Calculated properties

r²SCAN+rVV10 gives the (0001) W3MoS8 surface (space group P-6m2) a semilocal electron affinity of 4.31 eV and a semilocal ionisation energy of 5.13 eV.